Task: estimate the DFT-LDA result for CaLuS2 (P4/mmm).
Answer: density of states within about 0.2 eV of the Fermi energy 0.264 states/eV per atom, average band velocity magnitude at E_F 8.530 10⁵ m/s, Hill shear modulus 60.29 GPa, modulus of elasticity (Hill average) 149.2 GPa, stiffness matrix element C11 166.3 GPa and stiffness matrix element C12 93.77 GPa

Task: estimate the GAM result for the tantalum tungsten boride TaW₃B₄ (Pmm2).
Answer: density of states within about 0.2 eV of the Fermi energy 0.335 states/eV per atom

Q: What does DFT (PBEsol) give for Ti2Au (I4/mcm)?
A: The density of states within about 0.2 eV of the Fermi energy is 1.345 states/eV per atom, the stiffness matrix element C11 is 184.7 GPa, the stiffness matrix element C12 is 138.3 GPa, the stiffness matrix element C13 is 89.24 GPa, the stiffness matrix element C33 is 297.0 GPa and the stiffness matrix element C44 is 47.84 GPa.

Task: estimate the DFT (PBEsol) result for MgRh₅ intermetallic (R32) (under an applied pressure of 12 GPa).
Answer: density of states within about 0.2 eV of the Fermi energy 1.328 states/eV per atom

Q: What does WC give for RuRh₄Al₅ intermetallic (P4/mmm) (at the lattice parameters of RuCo₄Al₅)?
A: The density of states within about 0.2 eV of the Fermi energy is 0.204 states/eV per atom.

Q: What does HISS give for TiCr5 (C2/m)?
A: The density of states within about 0.2 eV of the Fermi energy is 0.416 states/eV per atom.

Q: What does HSEsol+SOC give for the scandium titanium nitride Sc₂Ti₃N₄ (P3̄m1) (at the lattice parameters of Sc₂Hf₃N₄) (remark: doubtful)?
A: The density of states within about 0.2 eV of the Fermi energy is 0.335 states/eV per atom.

Q: What does rVV10 give for LaPdIn₃ intermetallic (I4mm)?
A: The density of states within about 0.2 eV of the Fermi energy is 0.495 states/eV per atom.

Q: What does DFT (PBEsol) give for HfAgGa intermetallic (P6̄m2) (at the lattice parameters of HfAgSi)?
A: The density of states within about 0.2 eV of the Fermi energy is 0.490 states/eV per atom, the average band velocity magnitude at E_F is 5.112 10⁵ m/s, the isotropically averaged Drude plasma energy is 4.672 eV, the ω_p (basal plane) is 4.108 eV, the ω_p ∥ c is 5.633 eV and the product of resistivity and electron mean free path, averaged over directions is 12.80 10⁻¹⁶ Ω m².

Q: What does rVV10 give for Mg3IrGa3Ge2 (P-62m) (remark: doubtful)?
A: The density of states within about 0.2 eV of the Fermi energy is 0.359 states/eV per atom.

Q: What does r2SCAN meta-GGA give for ScS (P-6m2)?
A: The density of states within about 0.2 eV of the Fermi energy is 1.351 states/eV per atom, the average band velocity magnitude at E_F is 2.214 10⁵ m/s, the isotropically averaged Drude plasma energy is 3.832 eV, the ω_p (basal plane) is 3.986 eV, the ω_p ∥ c is 3.502 eV and the product of resistivity and electron mean free path, averaged over directions is 9.494 10⁻¹⁶ Ω m².

Q: What does SG4 give for Ti6Sn2O (Fm-3m)?
A: The density of states within about 0.2 eV of the Fermi energy is 1.241 states/eV per atom.

Task: estimate the DFT (PBEsol) result for the magnesium iridium antimonide Mg₂Ir₃Sb (P3̄m1) (remark: doubtful: the average over energy may be far from the value at the Fermi level itself, and can even change the other way).
Answer: density of states within about 0.2 eV of the Fermi energy 0.483 states/eV per atom

Task: estimate the rMS-RPBEl result for the vanadium platinum germanide VPtGe (P2₁/m) (+4.5% (100) biaxial strain, out-of-plane dimension fixed).
Answer: density of states within about 0.2 eV of the Fermi energy 0.609 states/eV per atom

Task: estimate the BEEF-vdW result for In₃Pb intermetallic (Pm3̄m) (remark: doubtful).
Answer: density of states within about 0.2 eV of the Fermi energy 0.404 states/eV per atom and average band velocity magnitude at E_F 10.44 10⁵ m/s

Task: estimate the r2SCAN meta-GGA result for CoPdNi₂ intermetallic (R3m) (+2.4% (0001) biaxial strain, out-of-plane dimension fixed).
Answer: density of states within about 0.2 eV of the Fermi energy 1.083 states/eV per atom, average band velocity magnitude at E_F 3.132 10⁵ m/s, spin polarization near the Fermi level -70.29 %, maximum local spin moment 2.085 μ_B, E(ε) − E(0) 20.03 meV atom⁻¹ and mean in-plane stress (negative in compression) 10.40 GPa

Q: What does HSE06 hybrid DFT give for NiAu₈ intermetallic (I4/mmm)?
A: The density of states within about 0.2 eV of the Fermi energy is 0.274 states/eV per atom.

Task: estimate the GFN1-xTB (tight binding) result for GeSi3 (R-3).
Answer: density of states within about 0.2 eV of the Fermi energy 0.140 states/eV per atom

Task: estimate the r2SCAN meta-GGA result for the scandium palladium silicide ScPdSi (P6₃/mmc) (at the lattice parameters of LaPdSi).
Answer: density of states within about 0.2 eV of the Fermi energy 0.804 states/eV per atom, isotropically averaged Drude plasma energy 4.595 eV, ω_p (basal plane) 5.345 eV, ω_p ∥ c 2.491 eV, product of resistivity and electron mean free path, averaged over directions 13.72 10⁻¹⁶ Ω m² and resistivity–mean free path product in the basal plane 10.95 10⁻¹⁶ Ω m²

Q: What does vdW-DF-cx give for the hafnium silicide Hf₃Si₂ (P4/mbm) (+1% (001) biaxial strain)?
A: The density of states within about 0.2 eV of the Fermi energy is 0.700 states/eV per atom, the E(ε) − E(0) is 2.484 meV atom⁻¹ and the mean in-plane stress (negative in compression) is 2.275 GPa.

Task: estimate the HSEsol result for BaAu2Ga2 (I4/mmm).
Answer: density of states within about 0.2 eV of the Fermi energy 0.464 states/eV per atom

Q: What does DFT-LDA give for the barium yttrium sulfide BaY₂S₃ (P3̄m1)?
A: The density of states within about 0.2 eV of the Fermi energy is 0.364 states/eV per atom.

Q: What does AM05 give for InBSb2 (P-4m2) (-2% uniaxial strain along [100])?
A: The density of states within about 0.2 eV of the Fermi energy is 0.137 states/eV per atom.

Q: What does r2SCAN+rVV10 give for the aluminum zirconium nitride Al₂ZrN₂ (R3̄m) (at the lattice parameters of Sc₂ZrN₂)?
A: The density of states within about 0.2 eV of the Fermi energy is 0.195 states/eV per atom.